When a surface Ir atom (bonded to 9 Ir, and to N of the adsorbate; 0.2 Å above the adsorbate-free surface's top heavy atom) beside intact adsorbed N2 on bare Ir(111) (coverage 0.98 per nm²) is calculated with r2SCAN+rVV10, the Ir-Ir bond length (min) is 2.74 angstrom, the longest Ir–Ir bond length is 2.79 angstrom and the r(Ir_surf–N_ads) is 1.92 angstrom.